Calculated properties

[revPBE+D3(BJ)] tetragonal Rb2AgInBr5Cl (I4mm, No. 107): average volume per atom = 32.5 Å³ per atom